SnHgZnGeP$_{4}$ (space group I$\bar{4}$) was studied in HSE, where its ΔH$_{f}$ equals -0.15 eV atom⁻¹.

Within r²SCAN, Sn$_{4}$Ga$_{2}$Pd$_{2}$SrBa (space group Amm2) is found to have a ΔH$_{f}$ of -0.64 eV atom⁻¹.

Within MS-PBEl, SnMgSe$_{3}$ (space group R$\bar{3}$) is found to have a ΔH$_{f}$ of -0.64 eV atom⁻¹.

TiW$_{2}$Ta (space group Pm) was studied in GGA-PBEsol, where its ΔH$_{f}$ equals -0.04 eV atom⁻¹.

ZnCa$_{2}$O$_{3}$ (space group C2/m) was studied in r²SCAN, where its ΔH$_{f}$ equals -2.60 eV atom⁻¹.

Ga$_{2}$Rh$_{3}$Ca (space group P6/mmm) was studied in GGA-PBEsol, where its ΔH$_{f}$ equals -0.63 eV atom⁻¹.

AuCu$_{2}$ (space group Immm) was studied in PET-OMat-S (machine-learned potential), where its ΔH$_{f}$ equals -0.04 eV atom⁻¹.

Within LDA, Pt$_{2}$SrBaO$_{6}$ (space group Amm2) (remark: doubtful: it includes the strain energy of another functional's geometry) is found to have a ΔH$_{f}$ of -1.94 eV atom⁻¹.

Within r²SCAN, RuCoAl (space group Cmcm) is found to have a ΔH$_{f}$ of -0.25 eV atom⁻¹.

Within HSE, CdMg$_{3}$O$_{4}$ (space group Pmm2) (remark: doubtful: it includes the strain energy of another functional's geometry) is found to have a ΔH$_{f}$ of -2.28 eV atom⁻¹.

TaSi$_{5}$Mo$_{2}$Ru$_{4}$ (space group I4/mmm) was studied in HSE, where its ΔH$_{f}$ equals -0.54 eV atom⁻¹.

Within optB86b-vdW, MnSnNi10 (space group C2/m) (remark: doubtful: it includes the strain energy of another functional's geometry) is found to have a ΔH$_{f}$ of -0.07 eV atom⁻¹.